## InGaZnO4 [P2/m], tin-lithium pair (Sn(Ga)–Li(Zn)), cation-ordered structure, total magnetic moment 1 μB for q = +1 and 0 μB for q = 0
HSE06 results
remark: such energies were too low in their lab check
vertical luminescence energy for conduction-band electron capture, initial defect charge +1: 1.60 eV
Franck-Condon photoionization energy for hole release from charge +1: 1.42 eV

## corundum (Al2O3), vacancy-carbon pair (V(O)–C(Al)), spin magnetic moments of 1 and 0 μB in charge states -2 and -3, respectively, metastable in charge state -2
DD-r2SCAN results
remark: it has rearranged away from the named sites; the same atoms are lower as another defect; one charge is never the lowest (negative U); a lower electronic state was found; such values missed their lab check
vertical luminescence energy for conduction-band electron capture, initial defect charge -2: 1.15 eV
Franck-Condon photoionization energy for hole release from charge -2: 9.00 eV

## MgO, copper substitutional on magnesium, overall spin moment 2 μB when the defect charge is +1, 1 μB when it is 0
HISS results
remark: such values missed their lab check
vertical luminescence energy for conduction-band electron capture, initial defect charge +1: 4.82 eV
vertical optical ionization energy, electron to the conduction band, initial charge state 0: 7.41 eV
vertical photoluminescence energy for hole capture at charge 0: 0.40 eV
Franck-Condon photoionization energy for hole release from charge +1: 2.99 eV

## GaN, zinc-magnesium pair (Zn(Ga)–Mg(Ga)), overall spin moment 2 μB when the defect charge is 0, 1 μB when it is -1
HISS results
remark: such values missed their lab check
vertical luminescence energy for conduction-band electron capture, initial defect charge 0: 2.82 eV
Franck-Condon photoionization energy for hole release from charge 0: 1.23 eV

## Si2N2O [Cmc2_1], titanium substitutional on silicon, spin magnetic moments of 2 and 1 μB in charge states -2 and -3, respectively, metastable in charge state -2
r2SCAN results
remark: one charge is never the lowest (negative U); a lower electronic state was found; such energies were too low in their lab check
vertical luminescence energy for conduction-band electron capture, initial defect charge -2: 1.13 eV
vertical optical ionization energy, electron to the conduction band, initial charge state -3: 3.31 eV
vertical photoluminescence energy for hole capture at charge -3: 2.32 eV
Franck-Condon photoionization energy for hole release from charge -2: 4.49 eV

## cubic Y2O3 [Ia-3], Bi on Y's site, on the Y site with 6 O neighbours at a mean 2.28 Å, net spin 1 μB at charge -3 and 0 μB at charge -4
r2SCAN results
remark: one charge is never the lowest (negative U); it has rearranged away from the named sites; the same atoms are lower as another defect; the host also self-traps holes; such energies were too low in their lab check
vertical photoluminescence energy for hole capture at charge -4: 3.48 eV

## monoclinic ZrO2 [P21/c], Pt on Zr's site, net spin 1 μB at charge -1 and 0 μB at charge -2, in a metastable form at charge -1
HISS results
remark: one charge is never the lowest (negative U); the host also self-traps holes; such values missed their lab check
vertical photoluminescence energy for hole capture at charge -2: 1.78 eV
Franck-Condon photoionization energy for hole release from charge -1: 3.99 eV

## C [Fd-3m], manganese substitutional, overall spin moment 2 μB when the defect charge is +1, 1 μB when it is 0
DD-r2SCAN results
remark: such values missed their lab check
vertical luminescence energy for conduction-band electron capture, initial defect charge +1: 3.90 eV
vertical optical ionization energy, electron to the conduction band, initial charge state 0: 4.02 eV
vertical photoluminescence energy for hole capture at charge 0: 1.57 eV
Franck-Condon photoionization energy for hole release from charge +1: 1.69 eV

## monoclinic HfO2 [P21/c], interstitial W, net spin 1 μB at charge +1 and 0 μB at charge 0
DD-r2SCAN results
remark: the spin is unsure; such values missed their lab check
vertical luminescence energy for conduction-band electron capture, initial defect charge +1: 0.70 eV
vertical optical ionization energy, electron to the conduction band, initial charge state 0: 2.45 eV

## diamond-cubic Ge [Fd-3m], vacancy of Ge next to a vacancy of Ge, net spin 2 μB at charge -2 and 1 μB at charge -3
DD-r2SCAN results
remark: the spin is unsure; a lower electronic state was found; less sure for a partly filled level; such values missed their lab check
vertical luminescence energy for conduction-band electron capture, initial defect charge -2: 0.20 eV
vertical optical ionization energy, electron to the conduction band, initial charge state -3: 0.28 eV
vertical photoluminescence energy for hole capture at charge -3: 0.42 eV
Franck-Condon photoionization energy for hole release from charge -2: 0.50 eV

## ZnO, vacancy-indium pair (V(Zn)–In(Zn)), overall spin moment 1 μB when the defect charge is 0, 0 μB when it is -1
HSE06 results
remark: such energies were too low in their lab check
vertical luminescence energy for conduction-band electron capture, initial defect charge 0: 0.86 eV
vertical optical ionization energy, electron to the conduction band, initial charge state -1: 2.29 eV
vertical photoluminescence energy for hole capture at charge -1: 0.25 eV
Franck-Condon photoionization energy for hole release from charge 0: 1.69 eV

## rutile TiO2 [P42/mnm], Hg on Ti's site, net spin 1 μB at charge -1 and 0 μB at charge -2
DD-r2SCAN results
remark: one charge is never the lowest (negative U); depends on the cell's size; such values missed their lab check
vertical luminescence energy for conduction-band electron capture, initial defect charge -1: 1.74 eV
vertical optical ionization energy, electron to the conduction band, initial charge state -2: 3.46 eV

## cubic BAs, bismuth substitutional on boron, overall spin moment 0 μB when the defect charge is +2, 1 μB when it is +1
HISS results
remark: such values missed their lab check
vertical luminescence energy for conduction-band electron capture, initial defect charge +2: 1.14 eV
vertical optical ionization energy, electron to the conduction band, initial charge state +1: 1.32 eV
vertical photoluminescence energy for hole capture at charge +1: 0.83 eV
Franck-Condon photoionization energy for hole release from charge +2: 1.01 eV

## beta-Si3N4 [P63/m], Ti on Si's site next to a vacancy of N, on the N site with 3 Si neighbours at a mean 1.73 Å, net spin 0 μB at charge +1 and 1 μB at charge 0
r2SCAN results
remark: such energies were too low in their lab check
vertical luminescence energy for conduction-band electron capture, initial defect charge +1: 2.91 eV
vertical optical ionization energy, electron to the conduction band, initial charge state 0: 4.41 eV
vertical photoluminescence energy for hole capture at charge 0: 0.58 eV
Franck-Condon photoionization energy for hole release from charge +1: 2.08 eV

## zinc-blende GaP [F-43m], Sn on P's site, net spin 1 μB at charge 0 and 0 μB at charge -1
HISS results
remark: such values missed their lab check
vertical luminescence energy for conduction-band electron capture, initial defect charge 0: 1.54 eV
vertical optical ionization energy, electron to the conduction band, initial charge state -1: 2.12 eV
vertical photoluminescence energy for hole capture at charge -1: 0.42 eV
Franck-Condon photoionization energy for hole release from charge 0: 1.00 eV

## Si, fluorine-carbon pair (F(i)–C(i)), overall spin moment 1 μB when the defect charge is 0, 0 μB when it is -1
r2SCAN results
remark: such energies were too low in their lab check
vertical luminescence energy for conduction-band electron capture, initial defect charge 0: 0.18 eV
vertical optical ionization energy, electron to the conduction band, initial charge state -1: 0.35 eV
vertical photoluminescence energy for hole capture at charge -1: 0.43 eV
Franck-Condon photoionization energy for hole release from charge 0: 0.59 eV

## hexagonal La2O3 [P-3m1], copper substitutional on lanthanum, overall spin moment 1 μB when the defect charge is -1, 0 μB when it is -2
HSE06 results
remark: it has rearranged away from the named sites; such energies were too low in their lab check
vertical luminescence energy for conduction-band electron capture, initial defect charge -1: 0.65 eV
vertical optical ionization energy, electron to the conduction band, initial charge state -2: 4.37 eV

## low quartz (SiO2), vacancy-carbon pair (V(O)–C(O)), overall spin moment 1 μB when the defect charge is -1, 0 μB when it is -2
DD-r2SCAN results
remark: such values missed their lab check
vertical luminescence energy for conduction-band electron capture, initial defect charge -1: 0.76 eV
vertical optical ionization energy, electron to the conduction band, initial charge state -2: 3.96 eV
vertical photoluminescence energy for hole capture at charge -2: 6.62 eV
Franck-Condon photoionization energy for hole release from charge -1: 9.82 eV

## 4H-SiC, yttrium substitutional on silicon, at a cubic (k) Si lattice site, total spin moment 1 μB in the 0 charge state and 0 μB in the -1 charge state
DD-r2SCAN results
remark: such values missed their lab check
vertical luminescence energy for conduction-band electron capture, initial defect charge 0: 2.05 eV
vertical optical ionization energy, electron to the conduction band, initial charge state -1: 2.99 eV
vertical photoluminescence energy for hole capture at charge -1: 0.52 eV
Franck-Condon photoionization energy for hole release from charge 0: 1.45 eV

## β-Ga2O3 [C2/m], vanadium substitutional on gallium, 6-coordinate Ga site, mean Ga–O bond length 2.00 Å, spin-only moments 1 μB (charge +1) and 2 μB (charge 0)
HISS results
remark: the host also self-traps holes; such values missed their lab check
vertical photoluminescence energy for hole capture at charge 0: 1.44 eV
Franck-Condon photoionization energy for hole release from charge +1: 3.67 eV

## zinc-blende BN, cobalt substitutional on boron, overall spin moment 2 μB when the defect charge is 0, 3 μB when it is -1
DD-r2SCAN results
remark: such values missed their lab check
vertical luminescence energy for conduction-band electron capture, initial defect charge 0: 3.78 eV
vertical optical ionization energy, electron to the conduction band, initial charge state -1: 4.87 eV
vertical photoluminescence energy for hole capture at charge -1: 1.81 eV
Franck-Condon photoionization energy for hole release from charge 0: 2.90 eV

## bixbyite In2O3 [Ia-3], N on O's site next to interstitial H, net spin 1 μB at charge +3 and 0 μB at charge +2, in a metastable form at charge +2
HSE06 results
remark: it has rearranged away from the named sites; one charge is never the lowest (negative U); a lower electronic state was found; the pair isn't bound at some charges; the host also self-traps holes; such energies were too low in their lab check
vertical photoluminescence energy for hole capture at charge +2: 0.07 eV

## zinc-blende InP [F-43m], Nb on In's site, net spin 1 μB at charge +1 and 2 μB at charge 0
DD-r2SCAN results
remark: such values missed their lab check
vertical luminescence energy for conduction-band electron capture, initial defect charge +1: 0.71 eV
vertical optical ionization energy, electron to the conduction band, initial charge state 0: 1.00 eV
vertical photoluminescence energy for hole capture at charge 0: 0.48 eV
Franck-Condon photoionization energy for hole release from charge +1: 0.77 eV

## zinc-blende Si0.5Ge0.5 [F-43m], vacancy-carbon pair (V(Ge)–C(Si)), atomically ordered alloy, net magnetization 0 μB/cell (q = 0), 1 μB/cell (q = -1)
HSE06 results
remark: the same atoms are lower as another defect; the spin is unsure; may be a broken-symmetry spin state; such energies were too low in their lab check
vertical luminescence energy for conduction-band electron capture, initial defect charge 0: 0.33 eV
vertical optical ionization energy, electron to the conduction band, initial charge state -1: 0.87 eV
vertical photoluminescence energy for hole capture at charge -1: 0.22 eV
Franck-Condon photoionization energy for hole release from charge 0: 0.77 eV